1. Ra₂Pt₂Ag (Immm): r²SCAN with the coupling to phonons Sommerfeld constant γ from r2SCAN 4.72 mJ/(mol K²)